Simulation summary

| Formula | System | Functional | Remark | Thermodynamically stable charge state for all Fermi levels in the gap of amorphous InGaZn4O7 [e] |
|---|---|---|---|---|
| H_i near the a-Al2O3/a-InGaZn4O7 interface | 2.1 Å inside a-InGaZn4O7 from interface 2, O coordination number 1 (q = +1) and 1 (q = -1) | HSE | one site in one model; shallow levels aren't counted | 1 |